Simulation summary

Task: estimate the HSE06 result for monoclinic Ba3Sr3SnPb2Ge3 (C2, monoclinic).
Answer: ΔE_f -0.65 eV atom⁻¹

Task: estimate the HSE06 result for tetragonal MgGeBi2 (P4/mmm, tetragonal) (remark: doubtful: it includes the strain energy of another functional's geometry).
Answer: ΔE_f 0.15 eV atom⁻¹

Q: What does MACE-MPA-0 (machine-learned potential) give for rhombohedral Hf2Ni3Cu3 intermetallic (R32, rhombohedral)?
A: The ΔE_f is -0.32 eV atom⁻¹.

Task: estimate the MACE-MPA-0 (machine-learned potential) result for rhombohedral CaGeC2O6 (R-3, rhombohedral).
Answer: ΔE_f -1.87 eV atom⁻¹